- Al3PAs2 in Immm: DFT (LDA) DOS within ~0.2 eV of E_F 0.363 states/eV per atom
- Hf3IrHg2Al3 in P-62m, pressurized to 12 GPa: vdW-DF2 DOS within ~0.2 eV of E_F 0.326 states/eV per atom
- rocksalt neptunium nitride: r²SCAN+SOC DOS within ~0.2 eV of E_F 1.143 states/eV per atom, largest local magnetic moment (spin contribution) 2.942 Bohr magnetons, largest orbital moment magnitude on any atom 1.692 Bohr magnetons; vs experiment: ordered moment 1.4 μB (for Np)
- CdZn2Bi2 in P-3m1: DFT-PBEsol DOS within ~0.2 eV of E_F 0.328 states/eV per atom, G_H 11.63 GPa, Hill-averaged Young's modulus 32.32 GPa, elastic constant C11 63.36 GPa, elastic constant C12 44.78 GPa, elastic constant C13 36.58 GPa
- Nb7Ni in Im-3m, lattice fixed to that of V7Ni: DFT-r2SCAN DOS within ~0.2 eV of E_F 0.689 states/eV per atom, G_H 139.2 GPa, Hill-averaged Young's modulus 379.9 GPa, elastic constant C11 662.5 GPa, elastic constant C12 369.3 GPa, elastic constant C44 134.5 GPa
- ZrTiPd2Cu2Al2 in P-4m2, uniaxial strain ∥ [001]: +2.25%, transverse dimensions constant: DFT-HSE06 DOS within ~0.2 eV of E_F 0.299 states/eV per atom
- Ti2NbVSi4 in Pmmm: OFR2 DOS within ~0.2 eV of E_F 0.534 states/eV per atom
- Sc3HfAg4 in P4/mmm: optPBE-vdW DOS within ~0.2 eV of E_F 1.057 states/eV per atom
- ZnPbTe2 in P4/mmm: DFT-PBEsol DOS within ~0.2 eV of E_F 0.301 states/eV per atom, mean Fermi speed 5.588 10⁵ m/s, G_H 22.13 GPa, Hill-averaged Young's modulus 57.72 GPa, elastic constant C11 77.52 GPa, elastic constant C12 52.33 GPa
- VRe in P2_1/m, [010], [100] shear strain component = +3%: WC DOS within ~0.2 eV of E_F 0.606 states/eV per atom, mean Fermi speed 5.198 10⁵ m/s
- Sc4Sb2PSe in P4/mmm: DFT-HSE06 DOS within ~0.2 eV of E_F 0.221 states/eV per atom
- FeCo2S4 in C2/m: DFT (LDA) DOS within ~0.2 eV of E_F 0.673 states/eV per atom, spin polarization around the Fermi energy -10.02 %, largest local magnetic moment (spin contribution) 0.633 Bohr magnetons